[PBEsol on HSE06 geometries] hexagonal La2O3 in P-3m1, F on O's site next to a vacancy of O, charge -3, spin 1, on the O site with 6 La at a mean 2.73 Å and the O site with 4 La at a mean 2.39 Å, about C1 symmetry, nucleus: La with 6 O at 2.41 to 3.16 Å, 3.75 Å from the atom with the most spin (remark: hardly checked against measurements for such a metal; the ground state is unsure; the orbital term is left out, and may be large; the isotropic part lacks core polarization): A_iso(¹³⁹La) = 39.6 MHz, ¹³⁹La dipolar hyperfine term A_dip (A∥ = A_iso + 2A_dip) = 6.00 MHz